Calculated properties

adsorbed Si atom on C49 ZrSi2(110) with Si termination, topmost atoms moved to the most favorable positions found, as-cut periodicity retained; DFT-PBEsol (remark: the same calculation in r2SCAN missed its lab check on pure metals' adatoms; its lowest form is Si vacancy plus 2 × Si adatom; a lower path may exist; may not be converged with the cell's size; this form of the face wouldn't be stable in equilibrium); migration barrier (across [001]) 1.69 eV; migration barrier counted from the lowest metastable state on its path (across [001]) 1.11 eV; saddle-point energy relative to the unreconstructed defect (across [001]) 1.37 eV